According to rev-vdW-DF2, Hf4PtSe6Te4 [P3m1] has a formation energy of -0.98 eV per atom. At the MS0 level, YCu2Sb [P63/mmc] shows a formation energy of -0.57 eV per atom. At the PET-OMat-S (machine-learned potential) level, Ti3NbC2N2 [R3m] shows a formation energy of -1.20 eV per atom. At the DFT-PBEsol level, Os2BC [P-6m2] shows a formation energy of 0.28 eV per atom.